Computed values

| crystal | symmetry | theory | electron effective mass [m_e] |
|---|---|---|---|
| Hg2Be3S4Se | I-4m2 | MGGAC | 0.27 |